DFT results

gaseous TeH(hmds), hmds: bis(trimethylsilyl)amido | PBE0-D3(BJ) | molecular dipole: 0.41 D | HOMO eigenvalue: -6.13 eV | calculated HOMO–LUMO gap: 5.03 eV | E_ZPE: 618.0 kJ mol⁻¹ | standard-state entropy at 298 K: 569 J/(mol K) | harmonic vibrational frequency of the most intense IR band: 947 1/cm